RPBE run on Al6 Ge1 W1(100) surface in Pm-3, #200 finished: E_ad of N using RPBE = -0.84 eV